Calculated properties

Task: estimate the PBE0@PBE result for Ge3SiO8 (#71).
Answer: computed lowest direct band-gap energy E_dir 4.932 eV

Q: What does PET-OMat-S (machine-learned potential) give for FeCoPdCu (#47)?
A: The ΔHf is 0.04 eV per atom.